With r²SCAN, we obtain for Cd2SiS4 (I-42m) (+3% uniaxial strain along [100]) a calculated minimum direct band gap of 2.956 eV. Calculations on GaAl3N3Sb (Amm2, orthorhombic) with GGA-PBEsol yield a density of electronic states g(E) within roughly 0.2 eV on either side of the Fermi level of 0.148 states/eV per atom. Calculations on NaLiZrSe3 (C2/m, monoclinic) (-0.8% biaxial strain in the (001) plane) with GGA-PBEsol yield a cell volume per atom of 21.5 Å3/atom. Calculations on Li2GeF6 (P-31m, trigonal) (on the lattice of Li2SnF6) with HSE yield a calculated minimum direct band gap of 8.655 eV. With r2SCAN-L, we obtain for Al4GaN4As (Imm2, orthorhombic) a density of electronic states g(E) within roughly 0.2 eV on either side of the Fermi level of 0.106 states/eV per atom. With r2SCAN+SOC, we obtain for Au3Cu2Sn (R32, rhombohedral) a density of electronic states g(E) within roughly 0.2 eV on either side of the Fermi level of 0.360 states/eV per atom. With LDA (VWN), we obtain for In2ScGaN4 (R3m) a calculated minimum direct band gap of 1.323 eV. With GGA-PBEsol, we obtain for SrRhIrGe2 (I-4m2, tetragonal) (remark: without LO-TO splitting) a highest phonon wavenumber at q = 0 (without LO–TO splitting) of 255 cm⁻¹. With optB88-vdW, we obtain for Pt2CoAl3 (P4/mmm, tetragonal) a calculated electronic band gap of 0.00 eV. Calculations on TaAu (P4/mmm, tetragonal) (3 + 3 superlattice) with GGA-PBEsol yield a phonon resistivity ρph perpendicular to c at T = 300 K of 22.44 μΩ·cm, a phonon-limited electrical resistivity ρc at 300 K of 31.34 μΩ·cm, an EPC constant λ of 0.326 and an electron mean free path at 300 K of 7.001 nm. Calculations on KSr2AsO (P4/mmm, tetragonal) with LDA yield a ΔHf of -1.65 eV/atom. Calculations on MoAs2 (P6_3/mmc, hexagonal) (on the lattice of CrAs2) with rSCAN yield a density of electronic states g(E) within roughly 0.2 eV on either side of the Fermi level of 0.127 states/eV per atom. With r²SCAN, we obtain for KC2O2 (C2/m, monoclinic) (on the lattice of RbC2O2) (remark: doubtful: it relaxed to a cell whose proportions differ from the given one's by over 8%) a static dielectric constant ε0 of 7.7. Calculations on ZnCN2 (R-3m, rhombohedral) with OFR2 (remark: doubtful) yield a mh* (harmonic average over directions) of 0.879 m₀. Calculations on Ge5S4Te (C2/m) with PET-OMAD-S (machine-learned potential) yield a cell volume per atom of 20.4 Å3/atom. With GGA-PBEsol, we obtain for ordered Cd0.4Zn0.6S0.4Se0.6 (R3m, rhombohedral) (+1% biaxial strain in the (11-20) plane) a lowest q = 0 optical phonon frequency ν_opt (minus sign if imaginary) of 30.29 cm⁻¹. With vdW-DF-C09, we obtain for Ba2ZrPbO6 (Fm-3m, cubic) (-1% uniaxial strain along [111]) a cell volume per atom of 15.3 Å3/atom. With PBEsol+U, we obtain for CsOsF6 (R-3m, rhombohedral) a magnetic moment per atom of 0.38 μB/atom. With LDA, we obtain for TaCu3 (P6_3/mmc, hexagonal) a cell volume per atom of 12.6 Å3/atom. Calculations on CaAuSb (P6_3mc, hexagonal) (+2.4% uniaxial strain along [1-100]) with GGA-PBEsol yield a density of electronic states g(E) within roughly 0.2 eV on either side of the Fermi level of 0.069 states/eV per atom, a strain energy Es of 3.473 meV per atom and a uniaxial normal stress (compression negative) of 1.906 GPa. With r²SCAN, we obtain for CdZn4S3Te2 (R3m) a ΔHf of -0.73 eV/atom. Calculations on BeCu2GeTe3Se (P1, triclinic) with r2SCAN+D3(BJ) yield a ΔH_mix relative to BeCu2GeTe4 (I-4) and BeCu2GeSe4 (I-4) of 12.39 meV per atom. With r2SCAN+SOC, we obtain for Ta2Nb2Pt (Cm, monoclinic) a density of electronic states g(E) within roughly 0.4 eV on either side of the Fermi level of 0.813 states/eV per atom. Calculations on Ti3Au (P4/mmm, tetragonal) (+2% biaxial strain in the (001) plane) with HSE (remark: without LO-TO splitting) yield a highest phonon wavenumber at q = 0 (without LO–TO splitting) of 267 cm⁻¹. Calculations on B20 CoSi (P213) (-2.4% uniaxial strain along [110]) with GGA-PBEsol yield a calculated electronic band gap of 0.00 eV. With HSE, we obtain for Ta2NbPd6Al3 (Cmmm) a cell volume per atom of 15.0 Å3/atom. With rVV10, we obtain for ordered Hf0.5Ti0.5NbSe4 (C2/m, monoclinic) a ΔHf of -0.95 eV/atom. Calculations on Sn5GeSi3C (Cm, monoclinic) (-3% biaxial strain in the (001) plane) with GGA-PBEsol (remark: without LO-TO splitting) yield a highest phonon wavenumber at q = 0 (without LO–TO splitting) of 555 cm⁻¹. With LDA, we obtain for Ga2Al4P3Sb3 (P3m1) (on the lattice of Ga2Al4P3As3) a density of electronic states g(E) within roughly 0.4 eV on either side of the Fermi level of 0.076 states/eV per atom. With HSE, we obtain for Sr2AlNbO6 (Fm-3m, cubic) (+1% biaxial strain in the (111) plane) a cell volume per atom of 11.9 Å3/atom. Calculations on Cd2B (P-3m1, trigonal) with PET-OMat-S (machine-learned potential) yield an elastic constant C44 of 10.43 GPa, a νH of 0.374, a polycrystalline longitudinal elastic wave velocity vl of 3.498 km/s, a polycrystalline transverse sound velocity of 1.568 km/s and a Debye temperature from elastic constants of 206.0 K. Calculations on K2TlAsCl6 (R3, rhombohedral) with GGA-PBEsol yield a lowest q = 0 optical phonon frequency ν_opt (minus sign if imaginary) of 49.21 cm⁻¹, a direction-averaged optical dielectric constant of 3.959 and a long-wavelength index of refraction (isotropic average) of 1.990.